- Ru3IrO8 (No. 10): MACE-MPA-0 (machine-learned potential) incompressibility 238 GPa
- CdMg3O4 (P3m1): MACE-MPA-0 (machine-learned potential) incompressibility 101 GPa
- ZrMo3Si4 (No. 25): PET-OMat-S (machine-learned potential) (remark: doubtful: it relaxed to a cell whose proportions differ from the given one's by over 8%) incompressibility 167 GPa
- Na2CaNI (P4/mmm): PET-OMat-S (machine-learned potential) incompressibility 32 GPa
- In4PSb3 (P-4m2): WC incompressibility 47 GPa
- BaSrMgReO6 (No. 216): PET-OMat-S (machine-learned potential) incompressibility 128 GPa
- ZrSi5C6 (No. 157): GFN1-xTB (tight binding) incompressibility 186 GPa
- Mn3Ni3AsP2 (No. 174): SevenNet-l3i5 (machine-learned potential) (remark: not the ground state) incompressibility 163 GPa
- B2 AlRh (No. 221), with the lattice vectors of MnRh: r2SCAN+rVV10 incompressibility 179 GPa
- ordered Nb0.5Ta0.5W (No. 99): DFT (PBEsol) incompressibility 255 GPa
- SiSSe (P3m1): PBE+D3(BJ) incompressibility 45 GPa
- TiSiC2 (No. 156): PET-OMat-S+D3(BJ) (machine-learned potential) incompressibility 184 GPa
- Zn4SnSiO8 (No. 216): DFT (PBE) incompressibility 157 GPa
- HfPtSi (No. 216): DFT-LDA incompressibility 185 GPa
- 4H-SnS2: optB88-vdW incompressibility 37 GPa; vs measured: SnS2 (P-3m1): bulk modulus = 27.9 GPa
- t-Se: DFT (PBE) (remark: doubtful: it relaxed to a cell whose proportions differ from the given one's by over 8%) incompressibility 10 GPa; vs measured: bulk modulus = 9.1 GPa (hexagonal, 298 K)